According to BLYP, rhombohedral Pb3ZnS3Te (R3m, no. 160) (remark: doubtful: it relaxed to a cell whose proportions differ from the given one's by over 8%) has a calculated energy gap of 0.8 eV. At the rev-vdW-DF2 level, tetragonal YAsTe (P4/nmm, no. 129) (under an applied pressure of 3 GPa) shows a calculated energy gap of 0.0 eV. At the HSEsol level, Pd2CuSn4 (R-3m) (+5.4% shear strain between [0001] and [1-100]) shows a calculated energy gap of 0.0 eV. According to HISS, orthorhombic NiAgIn (Imma, no. 74) has a calculated energy gap of 0.0 eV.